| compound | symmetry | system | method | result |
|---|---|---|---|---|
| AgGa₂Se₄ | P4̄2m | point defect Li_{Ag}, 1 in every 4 substituted | HSE06 hybrid DFT | substitution energy -1.6 eV |
| sodium aluminum hexafluoride | P2₁/c | point defect Pb_{Al}, 1 in every 4 substituted | HSE06 hybrid DFT | lattice constant a 5.472 Å; lattice constant b 5.727 Å; lattice constant c 9.703 Å; mean distance from the doped site to its 6 nearest neighbours 2.204 Å; change in volume per atom 6.551 % |
| Ti4InSbN2 | P-6m2 | - | HSE06 hybrid DFT | density of states within about 0.2 eV of the Fermi level 0.475 states/eV per atom |
| CuGe₂P₃(010) | Imm2 | film thickness 11.3 Å | r2SCAN meta-GGA | mean distance to the nearest neighbour 2.303 Å; distance between the film's outermost nuclei 10.03 Å; shortest distance between two atoms 2.295 Å |